Bi$_{2}$TiO$_{5}$ (bismuth titanium oxide) (#4), (11$\bar{5}$) facet by DFT (r2SCAN) => γ$_{surf}$ 0.68 J m⁻²
CuAl$_{3}$PN$_{5}$(110) slab (#121) by r2SCAN+rVV10 => γ$_{surf}$ 2.58 J m⁻²
AgCu$_{2}$PSe$_{4}$(312) slab (#82) by r2SCAN+rVV10 (remark: may be polar) => γ$_{surf}$ 0.47 J m⁻²
TaNb$_{3}$Pt$_{4}$In$_{3}$Ga(112) slab (#23) by r2SCAN+rVV10 (remark: may be polar) => γ$_{surf}$ 2.08 J m⁻²
Cs$_{2}$KGdH$_{6}$ (cesium potassium gadolinium hydride) (#225), (110) facet by DFT (r2SCAN) => γ$_{surf}$ 0.26 J m⁻²
GaNb$_{3}$O$_{9}$ (gallium niobium oxide) (#26), (001) facet by DFT (r2SCAN) (remark: may be polar) => γ$_{surf}$ 0.71 J m⁻²
Hf$_{16}$Ta$_{4}$TlC$_{16}$Sb$_{8}$(0001) slab (#164) by r2SCAN+rVV10 => γ$_{surf}$ 0.19 J m⁻²
InAs3O9 (P-1), (11-1) surface by DFT (r2SCAN) => γ$_{surf}$ 0.67 J m⁻²
Tl$_{7}$Pb$_{15}$Bi$_{5}$O (thallium lead bismuth oxide) (#160), (10$\bar{1}$1) facet by r2SCAN+rVV10 => γ$_{surf}$ 0.41 J m⁻²
Sr$_{9}$Lu$_{3}$ScGa$_{2}$O$_{18}$(01$\bar{1}$1) slab (#165) by DFT (r2SCAN) => γ$_{surf}$ 1.16 J m⁻²
ordered Ta$_{0.5}$Nb$_{0.5}$(221) slab (#131) by DFT (r2SCAN) => γ$_{surf}$ 2.53 J m⁻²
SrLaScSiO$_{6}$(11$\bar{2}$0) slab (#146) by DFT (r2SCAN) => γ$_{surf}$ 1.35 J m⁻²
SnGe$_{6}$ (tin germanide) (#148), (12$\bar{3}$2) facet by r2SCAN+rVV10 => γ$_{surf}$ 1.16 J m⁻²
Mo$_{3}$GaSi$_{5}$ (molybdenum gallium silicide) (#42), (131) facet by DFT (r2SCAN) => γ$_{surf}$ 2.32 J m⁻²
Cu$_{2}$AuO$_{4}$ (copper gold oxide) (#15), (13$\bar{1}$) facet by r2SCAN+U+rVV10 => γ$_{surf}$ 1.43 J m⁻²
ScHf$_{5}$N$_{4}$ (scandium hafnium nitride) (#12), (201) facet by DFT (r2SCAN) => γ$_{surf}$ 2.27 J m⁻²
CaFe2O4-type BaGd$_{2}$O$_{4}$(001) slab by DFT (r2SCAN) => γ$_{surf}$ 0.85 J m⁻²
TiSi$_{11}$N$_{16}$(001) slab (#6) by DFT (r2SCAN) (remark: may be polar) => γ$_{surf}$ 2.44 J m⁻²
AuZr2N(0001) surface (P63/mmc) by DFT (r2SCAN) => γ$_{surf}$ 1.73 J m⁻²
epsilon-W$_{2}$C(11$\bar{2}$1) slab by DFT (r2SCAN) => γ$_{surf}$ 2.49 J m⁻²
palmierite-type Ba$_{3}$Nb$_{2}$O$_{8}$(11$\bar{2}$3) slab by DFT-PBEsol => γ$_{surf}$ 0.59 J m⁻²
B2TeO6 (P21/c), (30-2) surface by r2SCAN+D4 => γ$_{surf}$ 1.16 J m⁻²
Cd3TeSeS(01-14) surface (P3m1) by r2SCAN+rVV10 => γ$_{surf}$ 0.42 J m⁻²
In2P3N7 (C2/c), (010) surface by DFT (r2SCAN) (remark: perhaps lowered by a distortion) => γ$_{surf}$ 1.28 J m⁻²